First-principles data

Compound  Symmetry  Theory  Lowest optical phonon at the zone centre (negative if imaginary) [cm⁻¹]
ZrAs2O6F2  P-3m1  rVV10  -42.49